Computed values

Ba6TeSe2S3 (C2/m) by r2SCAN+rVV10 -> rms displacement at 298 K (Se, a) 0.107 Å, rms displacement at 298 K (Se, b) 0.106 Å, rms displacement at 298 K (Se, c) 0.107 Å, rms displacement at 298 K (S, a) 0.109 Å, rms displacement at 298 K (S, b) 0.107 Å, rms displacement at 298 K (S, c) 0.108 Å
Ba2LaCu5S6 (C2/m) by r²SCAN -> rms displacement at 298 K (Ba, a) 0.102 Å, rms displacement at 298 K (Ba, b) 0.087 Å, rms displacement at 298 K (Ba, c) 0.118 Å, rms displacement at 298 K (La, a) 0.092 Å, rms displacement at 298 K (La, b) 0.076 Å, rms displacement at 298 K (La, c) 0.083 Å
FrLiPo (P4/nmm) by r2SCAN+rVV10 -> rms displacement at 298 K (Fr, c) 0.160 Å, rms displacement at 298 K (Fr, perpendicular to c) 0.160 Å, rms displacement at 298 K (Li, c) 0.168 Å, rms displacement at 298 K (Li, perpendicular to c) 0.174 Å, rms displacement at 298 K (Po, c) 0.148 Å, rms displacement at 298 K (Po, perpendicular to c) 0.134 Å
Cs2KMn(CN)6 (P21/c) by r²SCAN -> rms displacement at 298 K (N, a) 0.237 Å, rms displacement at 298 K (N, b) 0.227 Å, rms displacement at 298 K (N, c) 0.251 Å
ordered W0.5Mo0.5Te2 (P-6m2) by r2SCAN+rVV10 -> rms displacement at 298 K (W, c) 0.069 Å, rms displacement at 298 K (W, perpendicular to c) 0.079 Å, rms displacement at 298 K (Mo, c) 0.071 Å, rms displacement at 298 K (Mo, perpendicular to c) 0.077 Å, rms displacement at 298 K (Te, c) 0.076 Å, rms displacement at 298 K (Te, perpendicular to c) 0.082 Å
CaZnNiF6 (P42nm) by r2SCAN+U -> rms displacement at 298 K (Ca, c) 0.085 Å, rms displacement at 298 K (Ca, perpendicular to c) 0.102 Å, rms displacement at 298 K (Zn, c) 0.079 Å, rms displacement at 298 K (Zn, perpendicular to c) 0.092 Å, rms displacement at 298 K (Ni, c) 0.076 Å, rms displacement at 298 K (Ni, perpendicular to c) 0.084 Å
ordered Cd0.5Zn0.5S (Pna21) by r²SCAN -> rms displacement at 298 K (Cd, a) 0.122 Å, rms displacement at 298 K (Cd, b) 0.119 Å, rms displacement at 298 K (Cd, c) 0.123 Å, rms displacement at 298 K (Zn, a) 0.111 Å, rms displacement at 298 K (Zn, b) 0.110 Å, rms displacement at 298 K (Zn, c) 0.112 Å
cesium bisulfate (CsHSO4) (P21/c) by r²SCAN -> rms displacement at 298 K (S, a) 0.140 Å, rms displacement at 298 K (S, b) 0.143 Å, rms displacement at 298 K (S, c) 0.148 Å, rms displacement at 298 K (O, a) 0.181 Å, rms displacement at 298 K (O, b) 0.193 Å, rms displacement at 298 K (O, c) 0.194 Å
YOF (Pbca) by r²SCAN -> rms displacement at 298 K (Y, a) 0.063 Å, rms displacement at 298 K (Y, b) 0.063 Å, rms displacement at 298 K (Y, c) 0.064 Å, rms displacement at 298 K (O, a) 0.072 Å, rms displacement at 298 K (O, b) 0.076 Å, rms displacement at 298 K (O, c) 0.072 Å
K2Zr(IO3)6 (R-3) by r²SCAN -> rms displacement at 298 K (O, c) 0.130 Å, rms displacement at 298 K (O, perpendicular to c) 0.134 Å
Rb2K2BeAs2 (R-3m) by r2SCAN+rVV10 -> rms displacement at 298 K (As, c) 0.151 Å, rms displacement at 298 K (As, perpendicular to c) 0.173 Å
calcium metaniobate (CaNb2O6) (C2/m) by r²SCAN -> rms displacement at 298 K (O, a) 0.091 Å, rms displacement at 298 K (O, b) 0.093 Å, rms displacement at 298 K (O, c) 0.093 Å
NaYO2 (C2/c) by r²SCAN -> rms displacement at 298 K (O, a) 0.077 Å, rms displacement at 298 K (O, b) 0.076 Å, rms displacement at 298 K (O, c) 0.079 Å
Zn3MnF8 (Cm) by r2SCAN+U -> rms displacement at 298 K (F, a) 0.156 Å, rms displacement at 298 K (F, b) 0.152 Å, rms displacement at 298 K (F, c) 0.136 Å
LaY(AsO4)2 (I-4) by r²SCAN -> rms displacement at 298 K (La, c) 0.063 Å, rms displacement at 298 K (La, perpendicular to c) 0.069 Å, rms displacement at 298 K (Y, c) 0.068 Å, rms displacement at 298 K (Y, perpendicular to c) 0.071 Å, rms displacement at 298 K (As, c) 0.067 Å, rms displacement at 298 K (As, perpendicular to c) 0.059 Å
CsTl2CdCl5 (I4/mcm) by r2SCAN+rVV10 -> rms displacement at 298 K (Cs, c) 0.217 Å, rms displacement at 298 K (Cs, perpendicular to c) 0.151 Å, rms displacement at 298 K (Tl, c) 0.164 Å, rms displacement at 298 K (Tl, perpendicular to c) 0.226 Å, rms displacement at 298 K (Cd, c) 0.136 Å, rms displacement at 298 K (Cd, perpendicular to c) 0.171 Å
Mg6ZnCoO8 (P4/mmm) by r2SCAN+U -> rms displacement at 298 K (Mg, c) 0.064 Å, rms displacement at 298 K (Mg, perpendicular to c) 0.065 Å, rms displacement at 298 K (Zn, c) 0.068 Å, rms displacement at 298 K (Zn, perpendicular to c) 0.067 Å, rms displacement at 298 K (Co, c) 0.061 Å, rms displacement at 298 K (Co, perpendicular to c) 0.061 Å
La2Ta2O7F2 (C2/m) by r²SCAN -> rms displacement at 298 K (La, a) 0.077 Å, rms displacement at 298 K (La, b) 0.065 Å, rms displacement at 298 K (La, c) 0.070 Å, rms displacement at 298 K (Ta, a) 0.064 Å, rms displacement at 298 K (Ta, b) 0.059 Å, rms displacement at 298 K (Ta, c) 0.060 Å
Ca3ScRhO6 (R-3c) by r²SCAN -> rms displacement at 298 K (O, c) 0.075 Å, rms displacement at 298 K (O, perpendicular to c) 0.088 Å
Ca2NiTeO6 (P21/c) by r2SCAN+U -> rms displacement at 298 K (Ca, a) 0.080 Å, rms displacement at 298 K (Ca, b) 0.078 Å, rms displacement at 298 K (Ca, c) 0.082 Å, rms displacement at 298 K (Ni, a) 0.068 Å, rms displacement at 298 K (Ni, b) 0.067 Å, rms displacement at 298 K (Ni, c) 0.066 Å
MgB2C2 (Pnnm) by r²SCAN -> rms displacement at 298 K (Mg, a) 0.096 Å, rms displacement at 298 K (Mg, b) 0.072 Å, rms displacement at 298 K (Mg, c) 0.061 Å, rms displacement at 298 K (B, a) 0.055 Å, rms displacement at 298 K (B, b) 0.072 Å, rms displacement at 298 K (B, c) 0.054 Å
MgTeO4 (P21/c) by r²SCAN -> rms displacement at 298 K (Mg, a) 0.074 Å, rms displacement at 298 K (Mg, b) 0.080 Å, rms displacement at 298 K (Mg, c) 0.075 Å, rms displacement at 298 K (Te, a) 0.052 Å, rms displacement at 298 K (Te, b) 0.051 Å, rms displacement at 298 K (Te, c) 0.049 Å
FrNiAlF6 (Imma) by r2SCAN+U -> rms displacement at 298 K (Fr, a) 0.140 Å, rms displacement at 298 K (Fr, b) 0.128 Å, rms displacement at 298 K (Fr, c) 0.133 Å, rms displacement at 298 K (Ni, a) 0.078 Å, rms displacement at 298 K (Ni, b) 0.075 Å, rms displacement at 298 K (Ni, c) 0.077 Å
Bi4SnSe7 (P-3m1) by r2SCAN+rVV10 -> rms displacement at 298 K (Bi, c) 0.131 Å, rms displacement at 298 K (Bi, perpendicular to c) 0.104 Å, rms displacement at 298 K (Sn, c) 0.138 Å, rms displacement at 298 K (Sn, perpendicular to c) 0.111 Å, rms displacement at 298 K (Se, c) 0.118 Å, rms displacement at 298 K (Se, perpendicular to c) 0.099 Å